| Crystal | Space group | Theory | Result |
|---|---|---|---|
| AgPtTe4 | P2/m | r²SCAN+rVV10 | stiffness coefficient c11 76.7 GPa; stiffness coefficient c12 45.0 GPa; stiffness coefficient c13 28.0 GPa; stiffness coefficient c22 127 GPa; stiffness coefficient c23 26.7 GPa; stiffness coefficient c33 72.6 GPa |
| graftonite-type manganese(II) phosphate | - | r²SCAN+U | B0 83 GPa |
| DyRhIn | P-62m | r²SCAN | DOS(EF) 0.59 per eV per atom |
| Ba2Ag2ZnO2Se2 | Cmce | r²SCAN | effective mass of holes in the c direction 0.65 m_0; hole effective mass along b 0.66 m_0; m*h,a 6.9 m_0 |